Calculated properties

| Compound | Space group | System | Theory | Highest power factor over relaxation time (300 K) [×10¹⁰ W/(m K² s)] | Highest power factor over relaxation time (600 K) [×10¹⁰ W/(m K² s)] | Highest power factor over relaxation time (900 K) [×10¹⁰ W/(m K² s)] |
|---|---|---|---|---|---|---|
| La5B4N9 | No. 57 | positive charge carriers (holes) | HSE | 4.8 | 8.4 | 9.4 |
| Ba2ZnSb2 | No. 72 | electron transport | HSE06 + SOC | 6.6 | 23 | 44 |
| niobium arsenide | No. 109 | positive charge carriers (holes) | HSE06 + SOC | 15 | 31 | 43 |
| Nb2SbO7F | No. 65 | positive charge carriers (holes) | HSE06 + SOC | 16 | 32 | 44 |